Simulation summary

the gas-phase silylation reaction TaCl5 + SiHCl3 → Ta(SiCl3)Cl4 + HCl was studied in ωB97X-D3(BJ), where its new Ta–Si bond length in the first product equals 2.56 Å, its Mayer bond index for the Ta-Si bond formed in the first product equals 0.85, its Hirshfeld partial charge on the Ta atom of the first product equals 0.47 e, its new H–Cl bond length in the second product equals 1.28 Å and its MBO of the newly formed H–Cl bond in product 2 equals 0.99.